Simulation summary

AuSO3 in P21/m / PBEsol+U+D3 (remark: doubtful) / hole mass (harmonic mean over directions) 1.821 m_e
monoclinic ordered Mg0.5Zn0.5SiN2 in Pc, +2.4% uniaxial deformation along [010] / vdW-DF2 / hole mass (harmonic mean over directions) 1.191 m_e
monoclinic Ge2InSbTe5 in Cm, biaxial ε∥ = +4.5%, (100) plane / TASK / hole mass (harmonic mean over directions) 0.421 m_e
hexagonal BN, +2% uniaxial deformation along [11-20] / DFT (LDA) (remark: doubtful) / hole mass (harmonic mean over directions) 1.003 m_e
Ge7Si3 in R3m, +1.6% biaxial strain in the (10-10) plane, other dimensions held / GFN1-xTB (tight binding) (remark: doubtful: the gap is so narrow that the bands may be inverted) / hole mass (harmonic mean over directions) 0.079 m_e
Mg2Hg2SeTe3 in Pmm2 / DFT-PBE / hole mass (harmonic mean over directions) 0.140 m_e
RbPbI2Br in P4/mmm, at 1 GPa / DFT-PBE / hole mass (harmonic mean over directions) 0.131 m_e
orthorhombic ordered MoS1.5Te0.5 in Imm2, -1.6% uniaxial deformation along [100] / DFT (LDA) (remark: doubtful: the gap is so narrow that the bands may be inverted) / hole mass (harmonic mean over directions) 1.331 m_e
orthorhombic HfSn3O8 in Cmmm, under 1.5 GPa pressure / DFT-PBEsol / hole mass (harmonic mean over directions) 0.997 m_e
trigonal HfSi3C4 in P3m1 / DFT-PBE / hole mass (harmonic mean over directions) 0.387 m_e
rock-salt ZnO, biaxial ε∥ = +1.6%, (001) plane / PBE+D3(BJ) / hole mass (harmonic mean over directions) 0.759 m_e / energy relative to the unstrained cell 3.124 meV/atom / mean in-plane stress, positive in tension 3.025 GPa [experiment: unstrained ZnO (wurtzite, P63mc): hole mass = 0.59 m_e]
tetragonal BaPbSr2Hf4O12 in I4/mmm / DFT (r2SCAN) (remark: doubtful) / hole mass (harmonic mean over directions) 1.409 m_e
monoclinic ordered Cs0.5K0.5GeBr3 in Pm / DFT-PBEsol (remark: doubtful) / hole mass (harmonic mean over directions) 2.018 m_e
SnWO5 in Pmc21 / WC / hole mass (harmonic mean over directions) 4.407 m_e
HAlO2, isolated sheet, uniaxial strain of +2.4% in the sheet plane, transverse to the shortest primitive vector, no Poisson relaxation / r²SCAN+D4 (remark: doubtful: the differences between the cells may be largely numerical noise or rounding) / hole mass (harmonic mean over directions) 0.762 m_e
hexagonal K3Mo2O7Cl in P63/mmc / DFT-PBEsol (remark: doubtful) / hole mass (harmonic mean over directions) 8.358 m_e
orthorhombic ordered Hf0.25Zr0.75O2 in Amm2, +1.5% [100] uniaxial strain, lateral dimensions fixed / DFT-PBE (remark: doubtful) / hole mass (harmonic mean over directions) 1.480 m_e
tetragonal BaPbHf2O6 in P4/mmm, under 10 GPa pressure / rSCAN (remark: doubtful) / hole mass (harmonic mean over directions) 1.490 m_e
tetragonal ordered Ge0.5Si0.5O2 in I-4 / DFT-PBEsol (remark: doubtful) / hole mass (harmonic mean over directions) 5.033 m_e
hexagonal La2F3Br3 in P-6 / DFT-PBEsol (remark: doubtful) / hole mass (harmonic mean over directions) 1.164 m_e
SiGe in C2/c / DFT (r2SCAN) / hole mass (harmonic mean over directions) 0.159 m_e
rhombohedral Ga7P6As in R3m / DFT (LDA) / hole mass (harmonic mean over directions) 0.228 m_e / shear modulus (Hill average) 54.79 GPa / Young's modulus (Hill average) 136.0 GPa / elastic constant C11 169.7 GPa / elastic constant C12 51.38 GPa
orthorhombic ordered AlP0.25As0.75 in Pmm2, biaxial ε∥ = -1.6%, (001) plane / DFT (r2SCAN) (remark: doubtful) / hole mass (harmonic mean over directions) 0.294 m_e
cotunnite-type CaH2 in Pnma / DFT (r2SCAN) / hole mass (harmonic mean over directions) 1.693 m_e